Formula, Case, Method, Shortest distance from the molecule's C to the surface's Co [Å], Shortest distance from the molecule's N to the surface's Co [Å], Minimum adsorbate–surface Co–Co distance [Å], max. Δd/d_0 of the molecule's Co-N bonds on adsorption [%], q_Bader of the adsorbed molecule [e]
bare cobalt(0001), "Co(CO)3(NO) adsorbed, 0.84 nm² supercell", r2SCAN+rVV10, 1.91, 1.88, 2.39, 14, -1.33